{"compound": "initially bare GaAs(110), then modified (added Cl: 1.5 per nm²)", "system": "recoil ejection of AsCl from the surface, kick along the outward normal to the group AsCl as a whole, which has 3 As-Ga bonds to the surface and whose As lies 1.99 Å below the highest atom, 1.35 nm² cell at 0 K, one trajectory after a recoil of 6.19 eV", "method": "r2SCAN molecular dynamics", "atomic-sphere magnetic moment of the AsCl group at t = 201.25 fs [Bohr magnetons]": 0.86, "atomic-sphere magnetic moment of the AsCl group at t = 277.16 fs [Bohr magnetons]": 0.95}